Simulation summary

Within LAK on r2SCAN geometries, an O atom (bonded to 1 In, 1 Ga and 1 Zn at 1.86 to 2.17 Å) in low-density amorphous structure of InGaZnO$_4$ at 5.24 grams per cubic centimetre (defect-free, melt-quenched sample 4) (remark: such values missed their lab check; a learned potential made the glass) is found to have a quadrupole coupling C_Q of ¹⁷O of 5.70 MHz.